DFT results

Within rev-vdW-DF2, the reaction CNH2* → NH2* + C* on Al/Cu-terminated η2-CuAl(001) (axes b < c < a) (remark: this method missed its lab check) is found to have a barrier height from the adsorbed reactant to the transition state of 0.79 eV. Ti–O bond cleavage by H3PO4 in the titanium silicate cluster model Ti(OH)3-OSi(OH)3 in aqueous solution (3 additional explicit water molecules, 1 M etchant, pathway in which the metal first binds the incoming group) was studied in ωB97M-V/SMD//B3LYP-D4 (remark: this method missed its lab check; includes the metal's uptake of water; the metal may hold too few waters; forms with a further bridge, which can be much lower, were left out), where its ΔE_elec of I3 relative to the reactant asymptote, bond intact and a new group other than water on the metal equals -90.1 kJ/mol, its E_el(TS4, Ti–O cleavage) − E_el(separated reactants) equals -75.6 kJ/mol and its electronic energy ΔE of the product complex referenced to the free reactants equals -98.4 kJ/mol. the reaction Ir(hfac)(CO)2* → Ir(CO)2* + hfac* on Ir(111) precovered with 11.2 Al per nm² (1.61 nm² cell, hfac: hexafluoroacetylacetonate) was studied in harmonic transition-state theory on rev-vdW-DF2 (remark: this method missed its lab check on clean surfaces' barriers; the surface itself rearranges; it may split as it lands; the search may have missed a lower arrangement of the layer; the saddle is mainly another motion than the bond's breaking; may be too fast, as any rise to the separated fragments isn't counted; further bonds break past the saddle), where its lg(k_fwd/s⁻¹) at 200 °C equals 11.0, its lg(k_fwd/s⁻¹) at 300 °C equals 11.3 and its lg(k_fwd/s⁻¹) at 400 °C equals 11.5. Within GGA-PBEsol, the band of the Si-O stretch of OH bonded to Hf and Si (mixed with the torsion of OH bonded to Si; 2 modes per cell) at the reacting site before the step Hf-O-H* + GaMe3 → Hf-O-GaMe2* + CH4 (earlier: HfCl4 binds at O-H and loses Cl as HCl, then H2O replaces the grafted group's Cl with OH, releasing HCl (three times)) on α-cristobalite SiO2(101) with 4.9 single silanols per nm² (1.6 nm² cell) (remark: not checked against measurements; rough, from few k-points) is found to have an in-plane IR intensity per cell (x + y) of 320 km/mol. Zn on the Ga site next to substitutional Li on the Zn site in InGaZnO4 (IGZO) (P2/m) (Ga and Zn ordered in rows, charge +1, spin 3/2, about C1 symmetry, nucleus: Zn with 5 O at 1.94 to 2.20 Å, part of the defect, 5.18 Å from the atom with the most spin) was studied in r²SCAN on HSE06 geometries (remark: the isotropic part lacks core polarization), where its ⁶⁷Zn isotropic hyperfine interaction A_iso equals -10.0 MHz and its ⁶⁷Zn anisotropic hyperfine constant b (A∥ = a + 2b) equals 0.96 MHz. The etch step (*Ge)(*Si)(*SiCl)GeCl + Cl(g) → (*Si)(*SiCl)GeCl2 + *Ge• (Cl• breaking the Ge-Ge back bond) on Si0.5Ge0.5(100)-(2×1) with its dimer atoms each bearing one Cl (at a site where one Ge atom starts bonded to Cl at 2.16, Si at 2.41, Si at 2.47, Ge at 2.44 Å, 1.22 nm² cell) was studied in RPBE//r²SCAN+rVV10 (remark: not checked against measurements; its electronic state is in doubt; one random arrangement of the alloy; other bonds change too; without the halogen atom's spin-orbit coupling), where its product energy with respect to the separated reactants equals -0.64 eV. Within harmonic transition-state theory on optB88-vdW//rev-vdW-DF2, SiH2Cl2* → SiH2Cl* + Cl* on the Si-terminated Mo3Si(110) surface with 3.0 CO/nm² preadsorbed (in-plane cell area 1.35 nm²) (remark: the same calculation in rev-vdW-DF2 missed its lab check on clean surfaces' barriers) is found to have a 300 °C reverse rate constant per site at unit coverages, log10(k/s⁻¹) of 8.5 and a decadic logarithm of the reactive sticking coefficient at 300 °C in the absence of blocking by the layer of 0.0. the reaction CH2* → CH* + H* on Si-terminated IrSi(011) (axes b < a < c) precovered with 7.6 Si per nm² (in-plane cell area 1.57 nm²) was studied in harmonic transition-state theory on rev-vdW-DF2 (remark: this method missed its lab check on clean surfaces' barriers), where its lg(k_fwd/s⁻¹) at 200 °C equals 0.7, its lg(k_fwd/s⁻¹) at 300 °C equals 2.9, its lg(k_fwd/s⁻¹) at 400 °C equals 4.4 and its 300 °C reverse rate constant per site at unit coverages, log10(k/s⁻¹) equals -1.7. Within r²SCAN with HSE06 band edges, an interstitial Au atom in paratellurite (tellurium dioxide) (remark: a lower state may be missing; a further charge may be stable; the carriers may be the host's own) is found to have a most positive stable charge of 3 e and a lowest stable charge state of -1 e. The reaction Ga(C2H5)2* → GaC2H5* + H* + C2H4(g) (β-hydride elimination; the group's β H atom goes to a surface Ge atom that is three or more bonds from its site) at the two atoms of one dimer (Ge-Ga(C2H5)2 and Ge-H) on otherwise unpassivated Ge(001)-(2×1) (A = 2.56 nm² per surface cell) was studied in HSE06-D3(BJ)//r²SCAN+rVV10 (remark: not checked against measurements; the surface rearranged as it relaxed), where its ΔE to the non-interacting products (reaction energy) equals 0.79 eV, its reaction energy with products still adsorbed equals 0.34 eV and its desorption energy of the gas-phase product equals 0.44 eV. Substitutional W on the Hf site next to substitutional Sn on the Hf site in monoclinic hafnium dioxide (lowest formation energy configuration for each q) was studied in HSE (remark: the supercell may bias an open shell's anisotropy; not checked against measurements), where its lowest principal elastic dipole moment at charge 0 (positive sign: defect expands the lattice) equals -6.8 eV, its intermediate eigenvalue of the elastic dipole tensor in charge state 0 (positive for lattice expansion) equals -3.4 eV and its P_1 in the 0 charge state (elastic dipole principal values ordered P_1 ≥ P_2 ≥ P_3, positive for dilatation of the crystal) equals -2.6 eV. Within ωB97M-V/SMD//B3LYP-D4 with 12 explicit outer waters, [Fe(C6H4O2)3]3- in aqueous media (octahedral, sextet, ligand bound by 6 phenolic O; ligand, in any protonation state: catecholate) is found to have a net IAO charge on the outer-sphere waters of -0.75 e.